Simulation summary

formula	case	functional	remark	average bond length of fluorine bonded to 2 cations within the film [Å]	average net Bader charge of fluorine atoms bonded to 2 cations within the film [e]
substrate-free HfO₂ film with a thickness of 3 cation layers, cut parallel to the (111) plane of the polar Pca21 crystal	c as the polar axis, 4 O removed from each side per 45 Å² cell, 2 F added for every O removed	r2SCAN+rVV10	not checked against measurements; it may have no barrier to the lower form; only metastable	2.14	-0.79